First-principles data

formula & space group & method & result \\
\hline
Co₃Ru & P6̄m2 & DFT (r2SCAN) & ρλ figure of merit along the worst transport axis 35.3 ×10⁻¹⁶ Ω m² \\
CsAl(SeO₄)₂ & P3̄ & DFT (r2SCAN) & ab-plane effective electron mass 0.59 m0; electron effective mass along c 0.85 m0 \\
LiV6O13 & C2/m & r²SCAN+U & per-atom electron population of the occupied V(3d) states 3.0; barycentre of the filled part of the V 3d band referenced to the Fermi energy -4.33 eV; per-atom electron population of the occupied O(2p) states 4.8; barycentre of the filled part of the O 2p band referenced to the Fermi energy -4.53 eV \\
ScCuIn & Pmma & DFT (r2SCAN) & small-sphere absorption in water over the 400–700 nm range 16 μm²/μm³; small-sphere absorption in water over the 700–1350 nm range 4.5 μm²/μm³ \\